Simulation summary

| Crystal | Space group | Case | Method | Electron affinity [eV] | measured |
|---|---|---|---|---|---|
| barite-type barium chromate(VI) | - | (100) facet, slab thickness = 9.0 Å | HSE | 2.59 | - |
| rock-salt gallium mononitride | - | (110) facet, slab thickness = 7.5 Å | HSE | 4.81 | GaN (P63mc): electron affinity = 4.1 eV |
| La<sub>2</sub>PbI<sub>2</sub> | R-3m | freestanding sheet, layer count 2 | HSEsol | 4.07 | - |
| BaGeO<sub>3</sub> (barium metagermanate) | P2<sub>1</sub>2<sub>1</sub>2<sub>1</sub> | (100) facet, slab thickness = 4.6 Å | HSE | 1.37 | - |